* amorphous MgSiO3, one N2 molecule, at one cell's lowest site, centred 2.5 Å from the nearest atom of the undisturbed glass, closest contact N to Mg 2.44 Å, at rest: r2SCAN+rVV10 (remark: a learned potential made the glass; bonds of the glass change) ω_harm of the guest (highest mode, fixed host) 2480 cm^-1, guest harm. vib. freq. (2nd highest, glass fixed) 230 cm^-1, harmonic vibrational frequency of the guest's 3rd highest mode with the glass atoms frozen 210 cm^-1, 4th highest harmonic normal-mode frequency of the gas species with the glass network fixed 190 cm^-1, 5th highest harmonic normal-mode frequency of the gas species with the glass network fixed 140 cm^-1, 6th highest harmonic normal-mode frequency of the gas species with the glass network fixed 110 cm^-1